Simulation summary

Mg<sub>2</sub>TiSiN<sub>4</sub> [Pmc2<sub>1</sub>, orthorhombic] was studied in HSE06, where its ΔE relative to the Pmn21 configuration equals -12.58 meV/atom.